Ru on Zr's site in monoclinic ZrO2 (P21/c) (with the pure elements as reservoirs) was studied in HSE (remark: a hybrid suits this metal reservoir poorly; not checked against measurements), where its defect formation energy at the valence band maximum (q = -2) equals 15.59 eV and its defect formation energy at the valence band maximum (q = -4) equals 25.66 eV.
Within r²SCAN with HSE06 band edges, substitutional Sr on the C site (SrC) in 4H-carborundum (P63mc) (on the 2a site with 4 Si neighbours at a mean 1.89 Å, in the growth that favours it most, with chemical potentials relative to the elements of -0.88 eV for Sr and -0.41 eV for C) (remark: an unsure finite-size correction; not converged with the cell's size; not checked against measurements) is found to have a defect formation energy at the valence band maximum (q = +5) of 5.82 eV.